DFT results

IrRu2ScC in P4/mmm, no. 123 | r2SCAN | field gradient Vzz (C) 0.09 ×10²¹ V/m²
Ti2Fe2IrPtGa2 in P-4m2 | r2SCAN | field gradient Vzz (Ir) -3.01 ×10²¹ V/m² | field gradient's asymmetry (Ir) 0.13
Ta2RhPt in Cmmm | r2SCAN | field gradient Vzz (Pt) 14.3 ×10²¹ V/m² | field gradient's asymmetry (Pt) 0.91
La2AuO4 in Cmce | r2SCAN | field gradient Vzz (Au) 31.8 ×10²¹ V/m² | field gradient's asymmetry (Au) 0.01
SrMg2Pt4Ge4 in I-42m | r2SCAN | field gradient Vzz (Pt) -9.15 ×10²¹ V/m² | field gradient's asymmetry (Pt) 0.31
IrRh2Sr2 in Immm, no. 71 | r2SCAN | field gradient Vzz (Ir) 17.9 ×10²¹ V/m² | field gradient's asymmetry (Ir) 0.49 | quadrupole coupling size (Ir) 353 MHz | highest NQR line (Ir) 183 MHz
IrSeCl in P3m1, no. 156 | r2SCAN+rVV10 | field gradient Vzz (Ir) -0.65 ×10²¹ V/m² | field gradient's asymmetry (Ir) 0.00 | quadrupole coupling size (Ir) 12.8 MHz | highest NQR line (Ir) 6.40 MHz
Ti2RhPt in P4/mmm | r2SCAN | field gradient Vzz (Pt) 3.42 ×10²¹ V/m² | field gradient's asymmetry (Pt) 0.00
KHgCoCl5 in C2/c | r2SCAN+U+rVV10 | field gradient Vzz (Hg) -22.2 ×10²¹ V/m² | field gradient's asymmetry (Hg) 0.27
Bi2Pt2Pd3 in C2/m, no. 12 | r2SCAN | field gradient Vzz (Pt) -6.21 ×10²¹ V/m² | field gradient's asymmetry (Pt) 0.03
Ga8PtLa2 in P4/mmm, no. 123 | r2SCAN | field gradient Vzz (Pt) -2.80 ×10²¹ V/m² | field gradient's asymmetry (Pt) 0.00
AgPdAuO4 in Imma | r2SCAN | field gradient Vzz (Au) 17.2 ×10²¹ V/m² | field gradient's asymmetry (Au) 0.93 | quadrupole coupling size (Au) 228 MHz | highest NQR line (Au) 129 MHz